DFT (PBEsol) predicts that potassium gold lithium telluride (K2AuLiTe2) (space group C2/m, #12) has an onset of strong absorption (10 per μm) of 2.379 eV, a reflectance at 589 nm of 23.70 %, a refractive index at 589 nm of 2.896, an extinction coefficient at 589 nm of 0.073, a refractive index at 193 nm of 1.090 and an extinction coefficient at 193 nm of 1.300.
HSE06 hybrid DFT gives Mg2PbZnTe4 (space group Pm) (+1.5% uniaxial strain along [100], other dimensions held) an onset of strong absorption (10 per μm) of 2.491 eV, a reflectance at 589 nm of 27.73 %, a refractive index at 589 nm of 3.225, an extinction coefficient at 589 nm of 0.028, a refractive index at 193 nm of 1.669 and an extinction coefficient at 193 nm of 2.132.
r2SCAN meta-GGA predicts that NiC2O4 (space group P21/c) has an onset of strong absorption (10 per μm) of 3.468 eV, a reflectance at 589 nm of 11.60 %, a refractive index at 589 nm of 2.033, an extinction coefficient at 589 nm of 0.000, a refractive index at 193 nm of 1.864 and an extinction coefficient at 193 nm of 0.867.
EV93 predicts that Pb2SeTe3Zn2 (space group P-4m2, #115) (at 1.5 GPa) has an onset of strong absorption (10 per μm) of 1.901 eV, a reflectance at 589 nm of 37.62 %, a refractive index at 589 nm of 3.931, an extinction coefficient at 589 nm of 0.944, a refractive index at 193 nm of 1.450 and an extinction coefficient at 193 nm of 1.763.
HSE06 hybrid DFT predicts that TlAlPo2 (space group I4/mcm) has an onset of strong absorption (10 per μm) of 1.930 eV, a reflectance at 589 nm of 38.19 %, a refractive index at 589 nm of 4.082, an extinction coefficient at 589 nm of 0.768, a refractive index at 193 nm of 1.375 and an extinction coefficient at 193 nm of 2.288.
HSE06 hybrid DFT predicts that tin zinc sulfide (SnZn6S7) (space group R3m, #160) has an onset of strong absorption (10 per μm) of 3.535 eV, a reflectance at 589 nm of 19.37 %, a refractive index at 589 nm of 2.572, an extinction coefficient at 589 nm of 0.034, a refractive index at 193 nm of 2.990 and an extinction coefficient at 193 nm of 1.305.
r2SCAN+D3(BJ) predicts that AgH4WNSe4 (space group I-4) (on the lattice of AgH4WNS4) has an onset of strong absorption (10 per μm) of 1.622 eV, a reflectance at 589 nm of 33.11 %, a refractive index at 589 nm of 2.954, an extinction coefficient at 589 nm of 1.426, a refractive index at 193 nm of 1.864 and an extinction coefficient at 193 nm of 1.182.
TM gives Ge3O8Pb5 (space group I4mm, #107) an onset of strong absorption (10 per μm) of 2.523 eV, a reflectance at 589 nm of 26.94 %, a refractive index at 589 nm of 3.116, an extinction coefficient at 589 nm of 0.343, a refractive index at 193 nm of 1.793 and an extinction coefficient at 193 nm of 1.520.
AM05 gives SbF3 (space group P63/mmc) an onset of strong absorption (10 per μm) of 4.236 eV, a reflectance at 589 nm of 14.86 %, a refractive index at 589 nm of 2.254, an extinction coefficient at 589 nm of 0.000, a refractive index at 193 nm of 2.161 and an extinction coefficient at 193 nm of 1.991. When SbF3 (Ama2) is measured, the refractive index is 1.62 (at 589 nm, middle principal value).
HSE06 hybrid DFT gives 8H-SiC (space group P63mc) an onset of strong absorption (10 per μm) of 5.692 eV, a reflectance at 589 nm of 18.43 %, a refractive index at 589 nm of 2.504, an extinction coefficient at 589 nm of 0.000, a refractive index at 193 nm of 3.580 and an extinction coefficient at 193 nm of 0.490. In experiments on SiC (moissanite, P63mc), the refractive index is 2.69 (single crystal).
DFT (PBEsol) predicts that Cd2BiSbO6 (space group R-3) has an onset of strong absorption (10 per μm) of 2.596 eV, a reflectance at 589 nm of 21.50 %, a refractive index at 589 nm of 2.729, an extinction coefficient at 589 nm of 0.000, a refractive index at 193 nm of 1.801 and an extinction coefficient at 193 nm of 1.240.
DFT (PBEsol) gives stannite Cu2GeS4Zn (space group I-42m, #121) (uniaxially strained by +2% along [001]) an onset of strong absorption (10 per μm) of 1.446 eV, a reflectance at 589 nm of 27.06 %, a refractive index at 589 nm of 2.970, an extinction coefficient at 589 nm of 0.726, a refractive index at 193 nm of 2.416 and an extinction coefficient at 193 nm of 2.020. In experiments on unstrained Cu2GeS4Zn (phase not stated), the refractive index is 2.65 (at 886 nm, at photon energy 1.4 eV).
HSE06 hybrid DFT gives 3R beta-CCuNS (space group R3m, #160) an onset of strong absorption (10 per μm) of 4.421 eV, a reflectance at 589 nm of 14.30 %, a refractive index at 589 nm of 2.216, an extinction coefficient at 589 nm of 0.000, a refractive index at 193 nm of 1.667 and an extinction coefficient at 193 nm of 1.203.
HSE06 hybrid DFT predicts that sodium aluminum hydride (Na2AlH5) (space group P4/mmm, #123) ((110)-plane biaxial strain: +3.6%) has an onset of strong absorption (10 per μm) of 5.682 eV, a reflectance at 589 nm of 6.636 %, a refractive index at 589 nm of 1.694, an extinction coefficient at 589 nm of 0.000, a refractive index at 193 nm of 2.239 and an extinction coefficient at 193 nm of 0.568.
GW (G₀W₀@PBE) predicts that LiSbS2 (space group Pnma) has an onset of strong absorption (10 per μm) of 2.892 eV, a reflectance at 589 nm of 25.37 %, a refractive index at 589 nm of 3.030, an extinction coefficient at 589 nm of 0.000, a refractive index at 193 nm of 1.621 and an extinction coefficient at 193 nm of 1.790.
HSE06 hybrid DFT gives kappa-Al2O3 an onset of strong absorption (10 per μm) of 8.305 eV, a reflectance at 589 nm of 6.347 %, a refractive index at 589 nm of 1.674, an extinction coefficient at 589 nm of 0.000, a refractive index at 193 nm of 1.820 and an extinction coefficient at 193 nm of 0.000. Experimentally, Al2O3 (sapphire, R-3c) has a refractive index of 1.755 (single crystal, at 1010 nm, slightly birefringent).
HSE06 hybrid DFT predicts that Sr2CdPBi (space group Cmc21) has an onset of strong absorption (10 per μm) of 2.089 eV, a reflectance at 589 nm of 37.16 %, a refractive index at 589 nm of 4.062, an extinction coefficient at 589 nm of 0.480, a refractive index at 193 nm of 1.115 and an extinction coefficient at 193 nm of 1.864.
r2SCANh gives Ag2HfO6S (space group R3, #146) an onset of strong absorption (10 per μm) of 4.041 eV, a reflectance at 589 nm of 12.82 %, a refractive index at 589 nm of 2.115, an extinction coefficient at 589 nm of 0.011, a refractive index at 193 nm of 2.154 and an extinction coefficient at 193 nm of 0.625.
r2SCAN meta-GGA predicts that Al3B3N3P2Sb (space group P31m, #157) (+1.5% (0001) biaxial strain, out-of-plane dimension fixed) has an onset of strong absorption (10 per μm) of 2.789 eV, a reflectance at 589 nm of 26.30 %, a refractive index at 589 nm of 3.103, an extinction coefficient at 589 nm of 0.075, a refractive index at 193 nm of 2.660 and an extinction coefficient at 193 nm of 1.529.
DFT-LDA gives beta-SSn (uniaxially strained by +0.8% along [010]) an onset of strong absorption (10 per μm) of 1.290 eV, a reflectance at 589 nm of 55.84 %, a refractive index at 589 nm of 5.324, an extinction coefficient at 589 nm of 2.870, a refractive index at 193 nm of 1.050 and an extinction coefficient at 193 nm of 2.039. As measured, unstrained SSn (orthorhombic) has a refractive index of 3.6 (single crystal, infrared, extrapolated to zero wavelength, excluding lattice and free-carrier parts, infrared reflection).
DFT (PBEsol) gives O6TeW (space group R-3, #148) an onset of strong absorption (10 per μm) of 2.613 eV, a reflectance at 589 nm of 24.23 %, a refractive index at 589 nm of 2.939, an extinction coefficient at 589 nm of 0.002, a refractive index at 193 nm of 1.139 and an extinction coefficient at 193 nm of 0.937.
DFT (PBEsol) predicts that CaO8P2Ti (space group C2/m, #12) (+3.6% (100) biaxial strain, out-of-plane dimension fixed) has an onset of strong absorption (10 per μm) of 2.994 eV, a reflectance at 589 nm of 13.51 %, a refractive index at 589 nm of 2.162, an extinction coefficient at 589 nm of 0.001, a refractive index at 193 nm of 1.833 and an extinction coefficient at 193 nm of 0.488.
GW (G₀W₀@HSE06) gives copper aluminum indium selenide (CuAl3In2Se8) (space group P-4, #81) (remark: doubtful: the result may have an error that comes from the set-up or the analysis) an onset of strong absorption (10 per μm) of 3.199 eV.
DFT-LDA predicts that BiF3 (space group P63/mmc) has an onset of strong absorption (10 per μm) of 5.154 eV, a reflectance at 589 nm of 12.61 %, a refractive index at 589 nm of 2.101, an extinction coefficient at 589 nm of 0.000, a refractive index at 193 nm of 2.516 and an extinction coefficient at 193 nm of 1.486. In the lab, BiF3 (phase not stated) shows a refractive index of 1.74 (at 589 nm).
DD-PBE0 gives As2BaO8Ti (space group C2/m, #12) an onset of strong absorption (10 per μm) of 6.076 eV, a reflectance at 589 nm of 7.967 %, a refractive index at 589 nm of 1.786, an extinction coefficient at 589 nm of 0.000, a refractive index at 193 nm of 2.541 and an extinction coefficient at 193 nm of 0.634.
DFT (PBEsol) gives As4GeS8 (space group F-43m) (at 4.5 GPa) an onset of strong absorption (10 per μm) of 1.586 eV, a reflectance at 589 nm of 38.18 %, a refractive index at 589 nm of 4.147, an extinction coefficient at 589 nm of 0.585, a refractive index at 193 nm of 1.341 and an extinction coefficient at 193 nm of 2.333.
HSE06 hybrid DFT gives Ag2CdSiS2Se2 (space group C2) (+1.6% biaxial strain in the (001) plane, other dimensions held) an onset of strong absorption (10 per μm) of 3.327 eV, a reflectance at 589 nm of 19.14 %, a refractive index at 589 nm of 2.546, an extinction coefficient at 589 nm of 0.143, a refractive index at 193 nm of 2.089 and an extinction coefficient at 193 nm of 1.388.
GW (G₀W₀@HSE06) predicts that titanium cobalt iridium antimonide (Ti4Co3IrSb4) (space group P-43m, #215) has an onset of strong absorption (10 per μm) of 2.563 eV, a reflectance at 589 nm of 42.66 %, a refractive index at 589 nm of 4.767, an extinction coefficient at 589 nm of 0.018, a refractive index at 193 nm of 2.114 and an extinction coefficient at 193 nm of 2.341.
HSE06 hybrid DFT gives cadmium tin magnesium oxide (CdSnMg2O4) (space group Pmm2, #25) an onset of strong absorption (10 per μm) of 2.095 eV, a reflectance at 589 nm of 23.38 %, a refractive index at 589 nm of 2.772, an extinction coefficient at 589 nm of 0.492, a refractive index at 193 nm of 1.843 and an extinction coefficient at 193 nm of 0.741.
r2SCAN meta-GGA predicts that strontium calcium sulfide (SrCaS4) (space group P4/nbm, #125) has an onset of strong absorption (10 per μm) of 3.268 eV, a reflectance at 589 nm of 18.63 %, a refractive index at 589 nm of 2.519, an extinction coefficient at 589 nm of 0.000, a refractive index at 193 nm of 2.049 and an extinction coefficient at 193 nm of 1.448.
HSE06 hybrid DFT gives cesium gold rhodium fluoride (Cs2AuRhF6) (space group Fm-3m, #225) an onset of strong absorption (10 per μm) of 3.542 eV, a reflectance at 589 nm of 7.316 %, a refractive index at 589 nm of 1.742, an extinction coefficient at 589 nm of 0.000, a refractive index at 193 nm of 1.743 and an extinction coefficient at 193 nm of 0.128.
MN15 gives tetragonal BaO3Ti (+1.8% shear deformation between [100] and [001]) an onset of strong absorption (10 per μm) of 5.938 eV, a reflectance at 589 nm of 12.59 %, a refractive index at 589 nm of 2.100, an extinction coefficient at 589 nm of 0.000, a refractive index at 193 nm of 2.895 and an extinction coefficient at 193 nm of 0.464. In the lab, unstrained BaO3Ti (P4mm) shows a refractive index of 2.4 (average).